Calculated properties

Within B3LYP, a substitutional chromium impurity at the aluminum site in magnesium aluminium oxide (space group I4₁/amd) (1 in 8) is found to have a calculated largest energy gap near the Fermi level of 5.620 eV, a calculated electronic gap between occupied and empty levels of 5.620 eV, a total magnetic moment per cell of 3 μB and a highest spin magnetic moment among all atomic sites of 2.850 μB.